Calculated properties

r2SCAN run on Mg2PtAuGa [C2/c] finished: ΔHf = -0.6 eV per atom
r²SCAN+SOC run on Li-Y-Ag compound LiY2Ag [P4/mmm] finished: ΔHf = -0.1 eV per atom
MACE-MPA-0 (machine-learned potential) run on Y-Co-Al compound YCoAl5 [P4/mmm], under uniaxial strain of +3% in the [100] direction finished: E_strain = 8.517 meV/atom, stress along the uniaxial loading direction (positive for tension) = 5.235 GPa
PBEsol run on YHOSe [P21/m], -4.5% biaxial strain in the (001) plane, other dimensions held (remark: without LO-TO splitting) finished: highest Γ-point phonon frequency = 3440 1/cm
PBEsol run on RbLi2F3 [I4/mmm] finished: ΔHf = -2.8 eV per atom
HSE06+D3(BJ) run on La2CCl2 [P-3m1], fixed Gd2CCl2 cell (remark: without LO-TO splitting) finished: highest Γ-point phonon frequency = 527 1/cm
PBEsol run on sodium silver antimonide Na3Ag3Sb2 [R-3m] finished: ΔHf = -0.2 eV per atom
PBEsol run on ZrPdCu4 [F-43m] finished: near-Fermi-level density of states (DOS, window half-width ≈ 0.2 eV) = 0.414 states/eV per atom, GH = 72.41 GPa, modulus of elasticity (Hill average) = 190.8 GPa, elastic stiffness c11 = 275.1 GPa, elastic stiffness c12 = 124.1 GPa, elastic stiffness c44 = 70.44 GPa
AM05 run on WMo [P21/m] finished: volume per atom = 15 Å³/atom
PBEsol run on Ru4Al3Sn [Pmmm] finished: volume per atom = 14 Å³/atom
optB88-vdW run on Hf-Zn compound HfZn3 [Pm-3m] finished: volume per atom = 16 Å³/atom
PBEsol run on Pt-Zn compound Pt3Zn5 [Cmmm] finished: lowest zone-centre optic mode frequency (negative when imaginary) = 57.05 1/cm, electron-phonon interaction constant lambda = 0.273, electron mean free path at 300 K = 16.07 nm